Calculated properties

Q: What does hybrid DFT (HSE06) give for an O vacancy in amorphous Ga-Zn oxide (Ga:Zn = 1:1) (mean over 15 sites with 2 Ga + 1 Zn around the O site) (remark: a learned potential made the glass; not checked against measurements)?
A: The minimum single-hop barrier for vacancy migration, q = +2 is 0.79 eV.

Task: estimate the hybrid DFT (HSE06) result for an O vacancy holding one H in amorphous Ga-Zn oxide (Ga:Zn = 5:1) (averaged over sites) (remark: a learned potential made the glass; not checked against measurements).
Answer: lowest single-hop barrier from metal-bound H to hydroxyl, charge state +1 1.25 eV and lowest saddle-point energy relative to the initial site for one H hop between metals, q = +1 1.54 eV

Task: estimate the hybrid DFT (HSE06) result for interstitial hydrogen in amorphous gallium zinc oxide (Ga:Zn = 1:5) (average of 5 sites where the hydroxyl oxygen has 1 Ga and 2 Zn neighbors) (remark: a learned potential made the glass; not checked against measurements).
Answer: minimum one-hop energy barrier, proton to another O atom, q = +1 0.67 eV

Q: What does hybrid DFT (HSE06) give for interstitial H in amorphous Ga-Zn oxide (Ga:Zn = 1:2) (mean over sites) (remark: a learned potential made the glass; not checked against measurements; in r2SCAN it would probably ionise first at some sites)?
A: The lowest saddle-point energy relative to the initial site for one H hop between metals, q = -1 is 0.82 eV.

Q: What does HSE06 (relaxed in HSE06) give for the molecular H2 interstitial defect in amorphous InZnO (In/Zn = 1/3) (averaged over sites lining the voids) (remark: a learned potential made the glass; not checked against measurements)?
A: The minimum ΔE‡ for H2 → M–H + OH in one hop (charge state 0) is 0.37 eV and the lowest single-jump migration energy Em of H2 (charge 0) is 0.88 eV.

Task: estimate the hybrid DFT (HSE06) result for hydrogen interstitial (H_i) in amorphous In2O3 (averaged over sites) (remark: a learned potential made the glass; not checked against measurements; in r2SCAN it would probably ionise first at some sites; a larger cell would probably lower r2SCAN's barrier at some sites).
Answer: lowest saddle-point energy relative to the initial site for one H hop between metals, q = -1 0.76 eV

Q: What does hybrid DFT (HSE06) give for a-In-Ga-Zn-O (In:Ga:Zn = 1:3:2) containing an H_i defect (averaged over sites) (remark: a learned potential made the glass; not checked against measurements; in r2SCAN it would probably ionise first at some sites)?
A: The lowest saddle-point energy relative to the initial site for one H hop between metals, q = -1 is 0.78 eV.

Q: What does HSE06 (relaxed in HSE06) give for interstitial hydrogen in amorphous indium zinc oxide (In:Zn = 1:5) (averaged over sites) (remark: a learned potential made the glass; not checked against measurements; in r2SCAN it would probably ionise first at some sites; a larger cell would probably lower r2SCAN's barrier at some sites)?
A: The lowest saddle-point energy relative to the initial site for one H hop between metals, q = -1 is 0.98 eV.